First-principles data

Q: What does rMS-RPBEl give for FeN3Pt3Ti6V2 (C2/m)?
A: The net spin moment is 0.31 μB/atom.

Q: What does r2SCAN give for a (001) thin film of molybdenum cobalt germanide MoCoGe (≈14-Å-thick layer with the outermost Mo substituted by Hf, indices in the ordered crystal's lattice basis) (remark: doubtful: the cells may be in different spin or electronic states, so their differences needn't come from the stated change)?
A: The net spin moment is 0.32 μB/atom.

Q: What does PBEsol give for a (10-10)-oriented surface of intermetallic Fe2Mo (P6_3/mmc) (4.0 Å thin film)?
A: The net spin moment is 1.21 μB/atom.

Task: estimate the HISS result for the (001) surface of Mn6Co5Pt (Immm) (6.1 Å film).
Answer: net spin moment 2.83 μB/atom

Q: What does PBEsol give for a (111)-oriented surface of intermetallic CrRh3 (Pm-3m) (6.5 Å thin film)?
A: The net spin moment is 0.38 μB/atom.

Task: estimate the HSE06 result for a (111)-oriented surface of rubidium rhenium bromide Rb2ReBr6 (Fm-3m) (12.1 Å thin film) (remark: not the ground state).
Answer: net spin moment 0.33 μB/atom

Task: estimate the PBEsol+SOC result for the (010) surface of PuOsB4 (Cmmm) (9.4 Å film) (remark: not the ground state).
Answer: net spin moment 0.63 μB/atom

Q: What does r²SCAN+rVV10 give for the (11-20) surface of FePt2Ni2 (R3m) (9.3 Å film)?
A: The net spin moment is 1.10 μB/atom.

Task: estimate the rMS-RPBEl result for the tantalum manganese germanide TaMn2Ge (Fm-3m).
Answer: net spin moment 1.27 μB/atom

Q: What does PBEsol give for the (100) surface of Fe8Pt (I4/mmm) (8.6 Å film)?
A: The net spin moment is 2.39 μB/atom.

Task: estimate the SOGGA11 result for CaNi3 (R-3m) (remark: doubtful).
Answer: net spin moment 0.17 μB/atom

Task: estimate the PBEsol result for a (110)-oriented surface of intermetallic VCr2Mn (F-43m) (6.0 Å thin film) (remark: doubtful).
Answer: net spin moment 0.13 μB/atom